{"formula": "trigonal Mg3Si2Te6", "sg": "#163", "xc": "r²SCAN+rVV10", "compression modulus [GPa]": 36}
{"formula": "cubic Cu3MnS4", "sg": "#215", "xc": "r²SCAN", "remark": "the magnetic order is undecided", "total magnetic moment per atom [μB/atom]": 0.0}
{"formula": "trigonal ScMgBi2", "sg": "#164", "xc": "r²SCAN+rVV10", "formation enthalpy [eV atom⁻¹]": -0.5}
{"formula": "LiZr3Pd2N", "sg": "Fd-3m", "xc": "r²SCAN", "γ (most stable face and termination) [J/m²]": 1.08, "WF of the most easily formed facet in its most stable termination [eV]": 2.98}
{"formula": "tetragonal ScAl19As20", "sg": "#81", "xc": "r²SCAN", "cell volume per atom [A^3/atom]": 23}
{"formula": "tetragonal Ni4Co4Ga3O16", "sg": "#115", "case": "(001) surface", "xc": "r²SCAN", "ΔE_OH* (r2SCAN) [eV]": 0.53}
{"formula": "rhombohedral Mg2RuBr6", "sg": "#148", "xc": "r²SCAN+rVV10", "cell volume per atom [A^3/atom]": 25}
{"formula": "tetragonal CaCdZn2F8", "sg": "#82", "xc": "r²SCAN+U, scaled to measurement", "r2SCAN+U-derived photon energy of Mn(II) emission [eV]": 2.16}